Simulation summary

1. tetragonal Pd4SiGe3 in I4mm: GGA-PBE lattice constant a 4.933 Å, lattice constant c 10.35 Å, density 8.854 g/cm³, mean distance to the nearest neighbour 2.560 Å, shortest distance from Pd to its first shell of neighbours 2.486 Å, longest distance from Pd to its first shell of neighbours 3.024 Å